Crystal; Symmetry; System; Method; Remark; Result
Ca3Sb2; Pnma; -; r2SCAN and r2SCAN+rVV10; -; "high-frequency dielectric constant 8.93; ionic dielectric constant ε_ion 7.53; optical index n 2.99; linear birefringence 0.082; reflectance in the transparent region below the gap 0.249; optical polarizability 27.6 Å³ per formula unit"
HoD3-type samarium trihydride; -; mobile electrons; HSE06 hybrid DFT; -; "Seebeck coefficient S at T = 900 K and doping concentration 1e+18 cm⁻³ -51 μV/K; Seebeck coefficient S at T = 900 K and doping concentration 1e+19 cm⁻³ -290 μV/K; Seebeck coefficient S at T = 900 K and doping concentration 1e+20 cm⁻³ -150 μV/K"
ZrS2; Fd-3m; at 600 K; r2SCAN meta-GGA; -; "third-order anharmonic force in classically sampled thermal configurations as a percent of the harmonic force 25; percent 4-phonon contribution to τ⁻¹ of heat-carrying phonons 13; percentage contribution of tunneling to thermal conductivity 17"
β-nickel diarsenide; -; -; r2SCAN meta-GGA; -; energy below which phonons contribute half of the electrical resistivity at 77 K 15 meV
monoclinic LaNiO6RuSr; #7; at 600 K; r2SCAN+U; -; "κ_L 2.2 W/(m K); isotope-pure lattice thermal conductivity (LTC) 2.2 W/(m K); lattice thermal conductivity at a grain size of 100 nm 1.8 W/(m K); phonon thermal diffusivity D_ph 0.68 mm²/s; isochoric heat capacity per unit volume 3.20 MJ/(m³ K); anharmonic phonon linewidth as a percentage of phonon frequency (weighted by heat capacity) 5.4"
tetragonal MnNaP; #129; at 300 K; r2SCAN meta-GGA; -; "phonon frequency below which 50% of the heat is carried for a grain size of 100 nm 86 1/cm; phonon frequency below which 90% of the heat is carried for a grain size of 100 nm 169 1/cm"
monoclinic AsIn3Se2Te; #8; p-type carriers; r2SCAN+SOC; The undoped crystal's own electrons and holes change the coefficient by 10 μV/K or more up to 10¹⁹ per cm³ at 900 K, and the second set's often at heavier doping and lower temperature too. Those values hang on the gap, and on giving electrons and holes the same relaxation time. r2SCAN usually makes a gap too narrow. HSE06 gives these bands a gap of 1.10 eV; "peak τ-scaled power factor σS²/τ at 300 K 12 ×10¹⁰ W/(m K² s); peak τ-scaled power factor σS²/τ at 600 K 20 ×10¹⁰ W/(m K² s); peak τ-scaled power factor σS²/τ at 900 K 24 ×10¹⁰ W/(m K² s)"
monoclinic F11NaPdZr2; #12; -; r2SCAN and HSE06; has imaginary modes; "high-frequency dielectric constant 2.24; optical index n 1.50; linear birefringence 0.017; reflectance in the transparent region below the gap 0.040; optical polarizability 15.7 Å³ per formula unit; max. polar LO freq. 673 1/cm"